| Formula | Case | Method | Remark | Stable charge across the gap of Si0.25Ge0.75 [e] |
|---|---|---|---|---|
| interstitial H near the interface of SiO2 on relaxed Si0.25Ge0.75(001) | z = 1.2 Å into a-SiO$_2$ (z = 0 at interface 2), nearest bonded atoms 1 Ge at q = +1 and 1 Si at q = -1 | r2SCAN | one site in one model; shallow levels aren't counted; its rebonding leaves an atom further out short of a bond; its depth differs with its charge | -1 |